[r2SCAN meta-GGA] trigonal AlB2N2As (P3m1, no. 156) (remark: doubtful: the gap is so narrow that the bands may be crossed or inverted): computed minimum vertical band gap = 0.126 eV
[BEEF-vdW] tetragonal MgPbSe2 (P4/mmm, no. 123): C44 = 21.85 GPa, Voigt-Reuss-Hill Poisson ratio ν_VRH = 0.245, polycrystalline longitudinal elastic wave velocity vl = 3.817 km/s, speed of sound (shear waves, polycrystal) = 2.219 km/s, θD from elastic constants = 245.1 K
[r2SCAN+rVV10] tetragonal K2HgSiTe4 (P4_2/mcm, no. 132), 0% unlike-species pairs, P-42m ordering (remark: doubtful: it includes the strain energy of another functional's geometry): E_form = -0.57 eV per atom
[r2SCAN meta-GGA] orthorhombic CrMoAs2 (Pmc2_1, no. 26), under 12 GPa: atomic volume = 14.2 Å3/atom